Computed values

Calculations on Fe substituting for Al (next to 6 Al, 2 Cu, 4 Ni and 2 Pt) in PtNi2Cu3Al6 in Fmm2 (1 in 12) with BLYP yield an average DOS within approximately ±0.4 eV of the Fermi level of 0.360 states/eV per atom, a spin polarisation near the Fermi level of -22.15 %, a cell spin magnetic moment of 3.143 μ_B and a largest local magnetic moment (spin contribution) of 2.702 μ_B.

With HISS, we obtain for BiAgF5 in #15 an average DOS within approximately ±0.4 eV of the Fermi level of 0.134 states/eV per atom.

With HSE, we obtain for Pb replacing In (Pb_In) in In2Ag2MgBa in #164 (with 12.5% lead) an average DOS within approximately ±0.4 eV of the Fermi level of 0.431 states/eV per atom.

Calculations on In3AgZr5 in #193 with BLYP yield an average DOS within approximately ±0.4 eV of the Fermi level of 0.950 states/eV per atom.

Calculations on Sb replacing S (Sb_S) (site 3 of 8) in Sn3NbS8 in #156 (on 1 of 24 sublattice sites) with r2SCAN+SOC yield an average DOS within approximately ±0.4 eV of the Fermi level of 0.283 states/eV per atom.

Calculations on Pt2SrBa3O9 in #164 with BEEF-vdW yield an average DOS within approximately ±0.4 eV of the Fermi level of 0.655 states/eV per atom.

With MN12-L, we obtain for B replacing O (B_O) (next to 1 Al and 2 W) in AlWO4 in #65 (with 12.5% boron) an average DOS within approximately ±0.4 eV of the Fermi level of 0.254 states/eV per atom.

Calculations on Ni substituting for Fe (site 4 of 4) in Fe13Co2Pt in P4/mmm (7.69% Ni) with LDA yield an average DOS within approximately ±0.4 eV of the Fermi level of 1.003 states/eV per atom, a spin polarisation near the Fermi level of -27.95 %, a cell spin magnetic moment of 35.03 μ_B and a largest local magnetic moment (spin contribution) of 2.603 μ_B.

Calculations on a neutral Se vacancy (site 5 of 8) in Hf4ZrSe8Te2 in P3m1 (45-atom cell) with HSE06+D3(BJ) yield an average DOS within approximately ±0.4 eV of the Fermi level of 0.221 states/eV per atom.

Calculations on RhPdIn2 in P4/mmm with GGA-PBEsol yield an average DOS within approximately ±0.4 eV of the Fermi level of 0.450 states/eV per atom.

Calculations on a neutral Ga vacancy defect (Vac_Ga) (4-fold site) in Ga7Pt2Sc in #139 (calculated in a cell of 30 atoms) with GGA-PBEsol yield an average DOS within approximately ±0.4 eV of the Fermi level of 0.337 states/eV per atom.

With r²SCAN, we obtain for Mn substituting for Cr (site 2 of 3) in Cr3WMo2C6 in P3m1 (16.7% Mn) an average DOS within approximately ±0.4 eV of the Fermi level of 0.324 states/eV per atom.